DFT results

We ran r2SCAN + spin-orbit coupling on K<sub>3</sub>CuH<sub>4</sub> (Pmmn, No. 59) and found that its spin-orbit-induced spin splitting in the valence band is 0.00 meV, its valence-band spin-splitting constant is 0.00 eV Å, its spin-orbit-induced spin splitting in the conduction band is 0.00 meV and its conduction-band spin-splitting coefficient α is 0.00 eV Å.
We ran r2SCAN + spin-orbit coupling on La<sub>2</sub>CuS<sub>4</sub> (P2<sub>1</sub>/c, No. 14) and found that its spin-orbit-induced spin splitting in the valence band is 0.00 meV, its valence-band spin-splitting constant is 0.00 eV Å, its spin-orbit-induced spin splitting in the conduction band is 0.00 meV and its conduction-band spin-splitting coefficient α is 0.00 eV Å.
When Hf<sub>2</sub>ON<sub>2</sub> (P1, No. 1) is calculated with r2SCAN + spin-orbit coupling, the spin-orbit-induced spin splitting in the valence band is 12 meV, the spin-orbit-induced spin splitting in the conduction band is 0.00 meV and the conduction-band spin-splitting coefficient α is 0.08 eV Å.
We ran r2SCAN + spin-orbit coupling on K<sub>6</sub>SnBr<sub>8</sub> (R-3, No. 148) and found that its spin-orbit-induced spin splitting in the valence band is 0.00 meV, its valence-band spin-splitting constant is 0.00 eV Å, its spin-orbit-induced spin splitting in the conduction band is 0.00 meV and its conduction-band spin-splitting coefficient α is 0.00 eV Å.
When Cs<sub>2</sub>Zr(PO<sub>4</sub>)<sub>2</sub> (P-3m1, No. 164) is calculated with r2SCAN + spin-orbit coupling, the spin-orbit-induced spin splitting in the valence band is 0.00 meV, the valence-band spin-splitting constant is 0.00 eV Å, the spin-orbit-induced spin splitting in the conduction band is 0.00 meV and the conduction-band spin-splitting coefficient α is 0.00 eV Å.
When V<sub>2</sub>MoO<sub>8</sub> (Cm, No. 8) is calculated with r2SCAN + spin-orbit coupling, the spin-orbit-induced spin splitting in the valence band is 0.00 meV and the spin-orbit-induced spin splitting in the conduction band is 0.00 meV.
When C16H16ClNO3S (P21) is calculated with r2SCAN + spin-orbit coupling, the spin-orbit-induced spin splitting in the valence band is 0.00 meV and the spin-orbit-induced spin splitting in the conduction band is 0.00 meV.
We ran r2SCAN + spin-orbit coupling on Ba4Ga(CN2)N3 (P21/c) and found that its spin-orbit-induced spin splitting in the valence band is 0.00 meV, its valence-band spin-splitting constant is 0.00 eV Å, its spin-orbit-induced spin splitting in the conduction band is 0.00 meV and its conduction-band spin-splitting coefficient α is 0.00 eV Å.